Computed values

Formula & System & Theory & Remark & Nuclear quadrupole coupling constant C_Q of ¹⁷O [MHz] \\
\hline
InGaZnO$_4$ (amorphous, quench rate = 3 K/ps) & O atom (bonded to 3 In and 1 Zn at 1.97 to 2.22 Å), pristine, quenched model 7 & HSE06 on r2SCAN geometries & such values missed their lab check; a learned potential made the glass & 1.79 \\